DFT results

## Ta [Im-3m], in shear on (123) along [11-1], other stresses relaxed
DFT-r2SCAN results
shear-induced dilatation at 24.5% shear strain: 1.8 %
shear-induced dilatation at 24.9% shear strain: 1.9 %
shear-induced dilatation at 25.4% shear strain: 1.9 %
shear-induced dilatation at 26.2% shear strain: 2.0 %

## GaN [P6<sub>3</sub>mc], wurtzite phase, strained uniaxially along the (10-10) normal, zero transverse strain
DFT-r2SCAN results
ΔV/V<sub>0</sub> at 16.2% tensile strain: 16.2 %
ΔV/V<sub>0</sub> at 18% tensile strain: 18.0 %
ΔV/V<sub>0</sub> at 21% tensile strain: 21.0 %

## AlN [P6<sub>3</sub>mc], periodically ordered alloy containing 1 Be_Al per 8 Al lattice sites, wurtzite phase, neutral Al<sub>7</sub>BeN<sub>8</sub> cell with P3m1 symmetry, under uniaxial tensile stress in the [0001] direction
DFT-r2SCAN results
ΔV/V<sub>0</sub> at 11.2% tensile strain: 7.1 %

## MoSi<sub>2</sub> [I4/mmm], C11b crystal, stretched equibiaxially in the (100) plane, thickness unconstrained
DFT-r2SCAN results
ΔV/V<sub>0</sub> at 0.8% biaxial strain: 1.2 %
ΔV/V<sub>0</sub> at 2% biaxial strain: 3.1 %
ΔV/V<sub>0</sub> at 4% biaxial strain: 6.2 %
ΔV/V<sub>0</sub> at 6% biaxial strain: 9.5 %
ΔV/V<sub>0</sub> at 8% biaxial strain: 12.6 %

## Rh [Fm-3m], compressed along the [100] axis, cell otherwise free to relax
DFT-r2SCAN results
relative volume change at 0.8% compressive strain: -0.3 %
relative volume change at 2% compressive strain: -0.7 %
relative volume change at 4% compressive strain: -1.4 %
relative volume change at 6% compressive strain: -1.8 %
relative volume change at 8% compressive strain: -2.2 %
relative volume change at 10% compressive strain: -2.4 %

## SiO2 [P3121], α-quartz structure, in tension along [0001], other stresses relaxed
DFT-r2SCAN results
ΔV/V<sub>0</sub> at 13.8% tensile strain: 10.0 %
ΔV/V<sub>0</sub> at 15% tensile strain: 10.1 %
ΔV/V<sub>0</sub> at 17.5% tensile strain: 10.3 %
ΔV/V<sub>0</sub> at 20% tensile strain: 10.4 %
ΔV/V<sub>0</sub> at 22.5% tensile strain: 10.6 %
ΔV/V<sub>0</sub> at 25% tensile strain: 10.9 %

## Si [Fd-3m], relaxed [100] tensile loading at a fixed hydrostatic pressure of 8 GPa, with the pressurized crystal as the stress and strain reference
DFT-r2SCAN results
remark: past the first instability in r2SCAN
ΔV/V<sub>0</sub> at 22.5% tensile strain: 9.6 %
ΔV/V<sub>0</sub> at 23.8% tensile strain: 9.2 %
ΔV/V<sub>0</sub> at 25% tensile strain: 8.8 %
ΔV/V<sub>0</sub> at 26.2% tensile strain: 7.8 %
ΔV/V<sub>0</sub> at 27.5% tensile strain: 6.7 %

## SiC [P6<sub>3</sub>mc], 4H structure, tensile strain applied along [2-1-13], other strain components free to relax
DFT-r2SCAN results
ΔV/V<sub>0</sub> at 15% tensile strain: 12.4 %
ΔV/V<sub>0</sub> at 16.5% tensile strain: 13.7 %
ΔV/V<sub>0</sub> at 17.5% tensile strain: 14.6 %
ΔV/V<sub>0</sub> at 18.8% tensile strain: 15.9 %
ΔV/V<sub>0</sub> at 20% tensile strain: 17.2 %

## Ir [Fm-3m], relaxed [111] tensile loading at a fixed hydrostatic pressure of 4 GPa, with the pressurized crystal as the stress and strain reference
DFT-r2SCAN results
ΔV/V<sub>0</sub> at 1% tensile strain: 0.6 %
ΔV/V<sub>0</sub> at 2.5% tensile strain: 1.5 %
ΔV/V<sub>0</sub> at 5% tensile strain: 3.2 %
ΔV/V<sub>0</sub> at 7.5% tensile strain: 4.9 %

## CoSi2 [Fm-3m], fluorite-type structure, in tension along [111], other stresses relaxed
DFT-r2SCAN results
remark: the structure may change to another form before the highest stress; past the first instability in r2SCAN
ΔV/V<sub>0</sub> at 25% tensile strain: 11.8 %
ΔV/V<sub>0</sub> at 27.5% tensile strain: 13.2 %
ΔV/V<sub>0</sub> at 30% tensile strain: 14.5 %
ΔV/V<sub>0</sub> at 32.5% tensile strain: 15.6 %
ΔV/V<sub>0</sub> at 35% tensile strain: 16.5 %
ΔV/V<sub>0</sub> at 37.5% tensile strain: 16.6 %